Simulation summary

[ωB97M-V/SMD//B3LYP-D4 with no outer waters] [ScBr(H2O)5]²⁺ dissolved in water, octahedral, singlet: Wiberg bond order from Sc to Br = 0.86, lowest Wiberg bond order from Sc to water = 0.35, highest Wiberg bond order from Sc to water = 0.40